Computed values

- clean (0001)-oriented α-Al$_2$O$_3$ surface, surface Al atom (bonded to 5 O; 0.6 Å below the adsorbate-free surface's top heavy atom) beside reacted ZnMe2 (split into CH3Zn (on O) and CH3 (on Al)), coverage 0.73 per nm²: HSE06 ΔSCF on r2SCAN+rVV10 geometries (remark: its lab check passed, but had no case like this; other products may be lower) ΔE$_B$(Al 2p3/2) relative to the substrate line -0.16 eV
- additional iridium atom in the amorphous Pd$_{80}$Si$_{20}$ matrix, relaxed from the largest voids, mean over sites: DFT-r2SCAN (remark: a learned potential made the glass) Q$_B$(Ir), relaxed site -0.88 e, V$_{Bader}$(Ir) at the energy minimum 18.5 Å³, μ(Ir) at the equilibrium site 0.0 μ_B, nearest-neighbor distance of Ir in the relaxed structure 2.33 Å
- process e⁻ + Zr(SH) → Zr⁻ + SH (DEA, gas phase): PBE0-D3(BJ)//ωB97X-D3(BJ) (remark: not checked against measurements; a ground state's spin is unsure; an atom's spin-orbit lowering may be too small; the neutral has a lower form) thermodynamic energy threshold E$_{thr}$ at 0 K 3.25 eV
- otherwise clean Si(001)-2×1, with one P atom just under the site, reaction H* + H* → H2(g) (recombinative desorption) at the two atoms of one dimer (Si-H and Si-H), 2.36 nm² cell: HSE06-D3(BJ)//r2SCAN+rVV10 (remark: r2SCAN+rVV10 missed its lab check on barriers; its electronic state is in doubt) activation energy E$_a$ 2.61 eV, E$_b$,rev referenced to the adsorbed products 0.57 eV
- clean (010)-oriented NiSi surface (Pnma convention, b shorter than a and c), Si atom (in FSi; bonded to F, and to Ni and 2 Si of the surface) of reacted SiF2 (split into FSi (on Ni and Si) and F (on Si)), coverage 0.89 per nm²: RPBE ΔSCF on r2SCAN+rVV10 geometries (remark: its lab check passed, but had no case like this; the thin slab distorts; the surface is metastable, as it has a lower form; other products may be lower) Si 2p3/2 binding energy (referenced to the Fermi level, calibrated to one measured line) 100.01 eV, ΔE$_B$(Si 2p3/2) relative to the substrate line 0.34 eV
- bare TiN(100), MoO2Cl2 adsorbed, 1.16 nm² cell, gas at 10 Pa: transition-state theory on rev-vdW-DF2//r2SCAN+rVV10 (remark: not checked against measurements) base-10 logarithm of the equilibrium fractional coverage of the intact adsorbate at 250 °C, without reactions 0.0
- surface reaction BN(CH$_3$)$_2$_ads → N(CH$_3$)$_2$_ads + B_ads on single-crystal Mo(321): rev-vdW-DF2 (remark: this method missed its lab check) E$_a$ from the adsorbed reactant 1.22 eV
- shorted MIM capacitor with a wurtzite Al$_{0.67}$Sc$_{0.33}$N(0001) dielectric and Pt(111) electrodes, 8 cation planes thick, ordered alloy with zigzag chains of the rarer cation, fcc Pt strained to fit the film, abrupt single-domain model, with 1/3 H added for each outermost cation at its top interface, polarized toward the top interface: LDA on r2SCAN+rVV10 geometries (remark: not checked against measurements) ΔΦ$_{Bn}$ (top interface, vs. stoichiometric interface) -0.07 eV